1. α-AlF3, Mo_Al defect: r²SCAN Bader charge of the Mo atom (defect charge -2) 0.99 e
2. α-cristobalite SiO2(101) surface with 4.9 single silanol groups per nm², band of the symmetric Al-C stretch of CH3 bonded to Al (the lower in wavenumber of 2 such; one mode per cell) at the reacting site after the step O-SiMe3* + Al2Me6 → O-Al2Me5* + SiMe4 (earlier: SiMe3(NMe2) binds at O-H and loses NMe2 as HNMe2), cell area 1.6 nm²: GGA-PBEsol (remark: the product may have lower forms) mean length of the stretching bonds 1.967 Å
3. In-Ga-Zn oxide (amorphous, 3:2:1 metal atomic ratio), Ga atom (bonded to 4 O; 3.58 Å from the defect) at an O vacancy holding one H (charge -1; as H on metal; the missing O was bonded to 2 In and 2 Ga; nearest metals Ga at 1.7 Å, Ga at 1.9 Å, In at 2.9 Å, In at 3.4 Å and In at 3.4 Å): HSE06 on r2SCAN geometries (remark: such values missed their lab check; a learned potential made the glass; it may ionize in a larger cell; metals trap two of the electrons, and in HSE06 such forms are almost never as stable as charge +1; includes a lasting rearrangement of the glass) quadrupole coupling C_Q of ⁷¹Ga 22.3 MHz
4. second transition state in the aqueous cleavage of the Si-Si bond of SiH(OSiH3)2-SiH3 (a cluster model of silicon's native oxide) by HF2⁻ with NH4⁺, 3 further explicit waters, etchant at 1 mol/L, its parts already together, associative path; at this point: Si-Si breaks and 2 H transfers: B3LYP-D4/C-PCM Si-Si distance (bond to the leaving group) 2.871 Å, magnitude of the imaginary frequency 99 cm-1
5. in-plane O diffusion along the coincidence interface between Rh(111) and Si-terminated 3C-SiC(111), domain-matched at 4:3 surface unit cells, 30° twist, SiC carrying strains of 0.7% and 0.7%: r²SCAN (remark: this method missed its lab check; an idealized interface) energy of the substitutional O above the most stable state of O there 0.00 eV, energy of the interstitial O above the most stable state of O there 0.06 eV
6. a shorted capacitor of polar (Pca21) HfO2 (001) between Mo(110) electrodes, 8 cation planes thick, bcc Mo strained to fit the film, abrupt single-domain model, polarization counted from cubic fluorite, with 1 O added for each outermost cation at its top interface, polarized toward the top interface: r2SCAN+rVV10 (remark: not checked against measurements) out-of-plane electric field in the film (negative if it opposes the polarization) 0.2 MV/cm
7. wurtzite GaN [P63mc], (Va_N + Zn_Ga) complex, charge +1, spin 1/2, about Cs symmetry, nucleus: Ga with 4 N at 1.93 to 1.98 Å, 3.08 Å from the atom with the most spin, mean of 2 alike: r2SCAN on HSE06 geometries (remark: this charge is never the stable one) quadrupole coupling eQVzz/h of ⁶⁹Ga 10.9 MHz, net spin on the atom (in its Voronoi cell) 0.005 electrons
8. m-ZrO2, (Al_Zr + Al_Zr) complex, charge -2, atom: Al with 6 O at 1.87 to 2.26 Å, part of the defect: r²SCAN Bader charge of Al (ground state) 2.52 e
9. polar orthorhombic (Pca21) HfO2 with Sc on 6.25% of the cation sites and compensating vacancies on 1.56% of the O sites, (111) film at -2% biaxial strain, one quasi-random Hf30Sc2O63 cell, uniform polarization reversal with the polar and spacer layers swapping roles: GGA-PBEsol (remark: not checked against measurements) switching barrier 61.5 meV per formula unit, energy of the reversed state relative to the start, with the dopants left in place 16.9 meV per formula unit, spontaneous polarization (half the charge switched along c) 55.3 μC/cm²
10. WC [P-6m2], interstitial Cl, most stable site, Cl takes a site of C and pushes that atom out, Cl next to 6 W and 9 C, host C displaced off the lattice sites: r²SCAN vibrational energy ħω of Cl in the fixed host (lowest of three modes) 50 meV, vibrational energy ħω of Cl in the fixed host (middle of three modes) 52 meV, vibrational energy ħω of Cl in the fixed host (highest of three modes) 53 meV
11. γ-InSe (R3m) with As on 6.25% of the Se sites (1.1×10²¹ cm⁻³), bulk layered crystal, periodic array of neutral dopants, site beside 3 In (in its layer's lower half, along z), at the undoped r2SCAN+rVV10 lattice, site symmetry 3m, no spin-orbit coupling: r2SCAN on r2SCAN+rVV10 geometries (remark: not checked against measurements; another form is close in energy, and other methods may prefer it) number of free holes per dopant 1
12. In-Ga-Zn oxide (amorphous, 4:1:1 metal atomic ratio), O atom (bonded to 1 In, 1 Ga and 1 Zn at 1.82 to 2.08 Å), defect-free quenched configuration #5: LAK on r2SCAN geometries (remark: such values missed their lab check; a learned potential made the glass) quadrupole coupling C_Q of ¹⁷O 3.95 MHz